Simulation summary

monoclinic La2CoMnO6 (lanthanum cobalt manganite) (No. 11) by r2SCAN → density 7.00 g/cm³, energy above competing phases 23 meV/atom, cohesive energy 6.09 eV/atom, states at Fermi level 0.07 per eV per atom
SiH4 (I-42m) by r2SCAN+D3 → volume 12.7 Å³/atom
NaCaBi (Pnma) by r2SCAN → density 4.56 g/cm³, energy above competing phases 34 meV/atom, cohesive energy 2.62 eV/atom
MgAl2S4 (Pnma) by HSEsol → net magnetic moment 0.00 μB/atom